ordered InP₀.₈As₀.₂ (Cm, no. 8) / WC (remark: doubtful: the gap is so narrow that the bands may be inverted) / electron effective mass 0.02 mₑ
Pb₂BiTaO₆ (R-3, no. 148), +2% uniaxial strain along [11-20], other dimensions held / PBE / electron effective mass 0.63 mₑ
Mg₆S₄TeSe (R3, no. 146) / PBEsol / electron effective mass 0.23 mₑ
Sn₃HfF₁₀ (Pmmm, no. 47), at 9 GPa / PBE / electron effective mass 0.42 mₑ
LaBiAl₂O₆ (P4₂/mcm, no. 132), -2% biaxial strain in the (001) plane / PBEsol / electron effective mass 0.41 mₑ
GaAl₂P₃ (Cc, no. 9), +3.6% biaxial strain in the (010) plane / LDA (remark: doubtful) / electron effective mass 0.34 mₑ
cubic antiperovskite Ca₃NSb, on the lattice of Ca3NBi / LDA / electron effective mass 0.14 mₑ
InGaO₃ (Cm, no. 8), +1.5% uniaxial strain along [010], other dimensions held / PBEsol / electron effective mass 0.19 mₑ